Ag2ZrTe3 [C2/m], (20-1) surface, ending in Te over Te and Zr by r2SCAN+rVV10 → theoretical gap at face 0.56 eV